First-principles data

r2SCAN+rVV10 gives the reaction Ru(tmm)(CO)3 → Ru(tmm)(CO)2* + CO (Ru(tmm)(CO)3 = tricarbonyl(trimethylenemethane)ruthenium) at a full inhibitor layer of butyltrihydroxysilane (bound by Si(nBu)(OH)3 → SiC4H11O3* + H*; 2.8 per nm²) on SiOCH, modeled as methylated amorphous SiO$_2$ with 2.8 Si-CH$_3$ and 1.4 OH per nm² (1.45 nm² cell) (remark: not checked against measurements; a surface atom is drawn up, over an unknown barrier; an unconfirmed saddle; one patch of a glass that a learned potential made; the slab may have a lower form) an E$_{TS}$ relative to the separated reactants of 1.54 eV, an activation energy from the adsorbed state of 2.16 eV and an increase in TS energy caused by the inhibitor, relative to the uninhibited surface, each at its best site of 0.34 eV.